## ordered Mg<sub>0.5</sub>Cd<sub>0.5</sub>O in P4/mmm
DFT-PBE results
remark: doubtful: it includes the strain energy of another functional's geometry
formation energy referenced to the Fm-3m phases of MgO and CdO: 133.9 meV per atom